When NiIr2O5 [Pnma] is calculated with r²SCAN+U, the max. atomic moment is 1.58 μ_B, the magnetization is 0.00 T, the spin polarization ratio at the Fermi energy (absolute value) is 0.00 % and the lowest energy among non-FM spin configurations, referenced to FM is -6.1 meV per magnetic atom.
We ran DFT-r2SCAN on monoclinic Y2RuO6 (yttrium ruthenium oxide) [P2_1/c] and found that its max. atomic moment is 0.89 μ_B, its magnetization is 0.00 T and its lowest energy among non-FM spin configurations, referenced to FM is -14 meV per magnetic atom.